[r2SCAN+rVV10] Ba-doped polar orthorhombic Hf₀.₅Zr₀.₅O₂ (Pca2₁) with Ba on 3.12% of cation sites and charge-compensating vacancies on 1.56% of O sites, (001) film at -1% biaxial strain, one quasi-random Zr16Hf15BaO63 cell: average Bader charge of Ba = 1.53 e, average Bader charge of Hf = 2.72 e, average Bader charge of Zr = 2.68 e, average Bader charge of O = -1.35 e
[r2SCAN+rVV10] polar orthorhombic (Pca21) HfO2 with Ba on 6.25% of the cation sites and compensating vacancies on 3.12% of the O sites, (001) film at 0% biaxial strain, one quasi-random Hf30Ba2O62 cell: average Bader charge of Ba = 1.53 e, average Bader charge of Hf = 2.72 e, average Bader charge of O = -1.36 e